First-principles data

## magnesium titanium tantalum oxide (Mg2TiTa2O8) in C2/c, #15
HSE06 results
computed band gap: 1.42 eV

## EuAsO2I in P2_1/m, #11
r²SCAN results
electron effective mass mn* (density of states): 2.8 mₑ
effective conduction band density of states (300 K): 1.2e+20 cm^-3
energy of the next same-spin conduction band above the lowest conduction band: 0.50 eV
spin splitting between the conduction band edges: 0.02 eV
hole density-of-states effective mass: 23 mₑ
effective density of states in the valence band at 300 K: 2.8e+21 cm^-3

## Zr-Fe-Ir compound Zr4FeIr in I422, #97
r²SCAN results
average net Bader charge per Zr atom: 1.03 e
average net Bader charge per Fe atom: -1.51 e
average net Bader charge per Ir atom: -2.62 e

## La-Au-Al compound La2Au12Al7 in P-6, #174
r²SCAN results
volume per atom: 18.7 Å³ per atom

## C20H14SSe in P-1
r2SCAN + SOC results
SOC-corrected r2SCAN band gap: 3.74 eV

## La2PdAuGe2 in P-6m2
r²SCAN results
number of 5d electrons per lanthanum atom in filled states: 1.9
barycentre of the filled part of the La 5d band referenced to the Fermi energy: -2.26 eV
number of 4f electrons per lanthanum atom in filled states: 0.2
barycentre of the filled part of the La 4f band referenced to the Fermi energy: -1.46 eV
number of 4d electrons per palladium atom in filled states: 9.2
barycentre of the filled part of the Pd 4d band referenced to the Fermi energy: -3.12 eV

## Pt3Si in P4/mbm
r²SCAN results
optical absorption per unit volume of a small spherical particle in water between 400 and 700 nm: 12 μm²/μm³
optical absorption per unit volume of a small spherical particle in water between 700 and 1350 nm: 3.2 μm²/μm³

## lanthanum scandium iridium antimonide (La2ScIr4Sb3) in P-4m2, #115
r²SCAN results
ΔEf: -0.87 eV/atom

## lanthanum magnesium aluminum telluride (La2MgAlTe5) in Cmc2_1, #36
r2SCAN+rVV10 results
density of states at the Fermi energy: 0.25 per eV per atom

## copper magnesium bromide (Cu2MgBr4) in I-42m, #121
r2SCAN+rVV10 results
computed band gap: 1.88 eV

## nickel cobalt selenide (Ni2CoSe4) in Imma, #74
r²SCAN results
net magnetization: 0.00 μ_B/atom

## cesium iridium bromide (Cs2IrBr6) in Fm-3m, #225
r2SCAN+rVV10 results
magnetisation μ0M: 0.040 T
spin polarisation at the Fermi level: -100 %